Calculated properties

When RbCa2Th2Ti4VO16 (C2/c) is calculated with DFT-r2SCAN, the incompressibility is 113 GPa.

We ran DFT-r2SCAN on NVZr (P4/nmm, tetragonal) and found that its incompressibility is 233 GPa.

We ran r2SCAN+rVV10 on Ba2Cr4NaP4 (I4mm, tetragonal) and found that its incompressibility is 52 GPa.

We ran DFT-r2SCAN on Pr2TcO5 (I4/m) and found that its incompressibility is 152 GPa.

We ran DFT-r2SCAN on LaNiSi (P2_13, cubic) and found that its incompressibility is 95 GPa.

When CuNa2PtSn2 (P2_1/m, monoclinic) is calculated with DFT-r2SCAN, the incompressibility is 57 GPa.

When Co16F16O24SbTe7 (Pm, monoclinic) is calculated with r2SCAN+U, the incompressibility is 81 GPa.

When Cu4Hf3O8 (R-3m, rhombohedral) is calculated with DFT-r2SCAN, the incompressibility is 130 GPa.

When Ta2Ru2SnTe (I-42d) is calculated with DFT-r2SCAN, the incompressibility is 185 GPa.

When LiIr2Te4 (R-3m) is calculated with r2SCAN+rVV10, the incompressibility is 55 GPa.

When MoO15TaTcW2 (P-1, triclinic) is calculated with DFT-r2SCAN, the incompressibility is 24 GPa.

When BeP2Sn (I-42d, tetragonal) is calculated with r2SCAN+rVV10, the incompressibility is 81 GPa.

When Bi2Sb2Sr5 (Cmce, orthorhombic) is calculated with r2SCAN+rVV10, the incompressibility is 34 GPa.

When S16SnV11 (P2/m, monoclinic) is calculated with DFT-r2SCAN, the incompressibility is 74 GPa.

When MgIn2(P2S6)2 (P2) is calculated with r2SCAN+rVV10, the incompressibility is 29 GPa.

When Be5N4Ti (Pmma, orthorhombic) is calculated with DFT-r2SCAN, the incompressibility is 229 GPa.